At the r2SCAN meta-GGA level, La₂Al₃Ge₄ (Cmce) shows a colour CIELAB (L*) of 82, a colour CIELAB (a*) of 1, a colour CIELAB (b*) of -1 and a colour CIELAB (C*) of 2.
At the r2SCAN meta-GGA level, V₃Cr₈Al (P3m1) shows a colour CIELAB (L*) of 83, a colour CIELAB (a*) of -1, a colour CIELAB (b*) of 0.00 and a colour CIELAB (C*) of 1.
According to r2SCAN meta-GGA, Mg₂RhGa₈ (P4/mmm) has a colour CIELAB (L*) of 91, a colour CIELAB (a*) of -1, a colour CIELAB (b*) of 1 and a colour CIELAB (C*) of 1.
At the r2SCAN meta-GGA level, CaScAgIn (F-43m) shows a colour CIELAB (L*) of 72, a colour CIELAB (a*) of 3, a colour CIELAB (b*) of 3 and a colour CIELAB (C*) of 4.
According to r2SCAN meta-GGA, YAuZn₃ (P2₁/m) has a colour CIELAB (L*) of 84, a colour CIELAB (a*) of -1, a colour CIELAB (b*) of 4 and a colour CIELAB (C*) of 4.
According to r2SCAN meta-GGA, ScZn₂In (Amm2) has a colour CIELAB (L*) of 81, a colour CIELAB (a*) of 1, a colour CIELAB (b*) of 4 and a colour CIELAB (C*) of 4.
According to r2SCAN meta-GGA, SrLaAu₁₀ (Pmmm) has a colour CIELAB (L*) of 79, a colour CIELAB (a*) of 8, a colour CIELAB (b*) of 10 and a colour CIELAB (C*) of 13.
At the r2SCAN meta-GGA level, YPd₂In (P6₃/mmc) shows a colour CIELAB (L*) of 71, a colour CIELAB (a*) of 11, a colour CIELAB (b*) of 5 and a colour CIELAB (C*) of 13.
According to r2SCAN meta-GGA, Sr₂AlO₄ (I4/mmm) has a colour CIELAB (L*) of 46, a colour CIELAB (a*) of -10, a colour CIELAB (b*) of 31 and a colour CIELAB (C*) of 33.
At the r2SCAN meta-GGA level, PtGa2Al8 (C2/m) shows a colour CIELAB (L*) of 90, a colour CIELAB (a*) of 0.00, a colour CIELAB (b*) of 0.00 and a colour CIELAB (C*) of 0.00.
According to r2SCAN meta-GGA, CaAu₄Zn₂Ga (R-3m) has a colour CIELAB (L*) of 85, a colour CIELAB (a*) of 4, a colour CIELAB (b*) of -6 and a colour CIELAB (C*) of 7.
According to r²SCAN+rVV10, Y₄SbSe₃ (Cmmm) has a colour CIELAB (L*) of 52, a colour CIELAB (a*) of 10, a colour CIELAB (b*) of -3 and a colour CIELAB (C*) of 10.